Within rVV10, GeBi₂S₂Te₂ in R3m is found to have a min. optical phonon freq. at Γ (imag. as negative) of 31.17 cm⁻¹.
Ir₅ZrP in P4/mmm was studied in DFT-PBEsol, where its electron-phonon resistivity at 300 K equals 12.4 μΩ cm.